Computed values

Compound & Theory & Length of the Ga-Br bond to the dissociating ligand before dissociation [Å] & Overall Wiberg-Mayer bond order between the leaving ligand and the rest of the complex & Reciprocal of the compliance constant of the bond that breaks [N/m] & Q_Bader(L), L = leaving ligand, reactant geometry [e] & Electronic dissociation energy to frozen fragments [kJ/mol] \\
\hline
the gas-phase reaction GaBr → Ga + Br & PBE0-D3(BJ) & 2.367 & 1.15 & 148 & -0.61 & 422 \\